PBEsol gives orthorhombic In₃AlP₂ (Ibam, orthorhombic) a N(E) within ~0.4 eV of EF of 0.254 states/eV per atom.
LDA predicts that monoclinic Nb₃SeTe₈ (C2/m, monoclinic) ([100], [010] shear strain component = +3.38%) has a N(E) within ~0.4 eV of EF of 0.688 states/eV per atom.
vdW-DF3-opt2 predicts that tetragonal V₂Te (P4/nmm, tetragonal) has a B0 of 68 GPa.
TASK predicts that rhombohedral K₂TaNbO₆ (R3m, rhombohedral) has a calculated minimum direct band gap of 2.924 eV.
r2SCAN+SOC predicts that fluorite-type PtSn₂ (+1% biaxial strain parallel to (111)) has a calculated bandgap of 0.00 eV.
HSE06 gives orthorhombic Cu₂MgTiS₂Se₂ (Fmm2, orthorhombic) a density of 4.080 g/cm^3, a mean nearest-neighbour (NN) spacing of 2.341 Å, a cell parameter a of 7.943 Å, a unit cell dimension b of 7.964 Å, a c-axis length of 10.84 Å and an average distance from the Mg site to its 4 nearest neighbors of 2.519 Å.
r²SCAN predicts that monoclinic Cs₄AuCuAs₂ (C2/m, monoclinic) (under an applied pressure of 8 GPa) has a calculated bandgap of 0.70 eV.
HSE06 predicts that BaCd2S3 (Immm) has an atomic volume of 24.4 Å³/atom.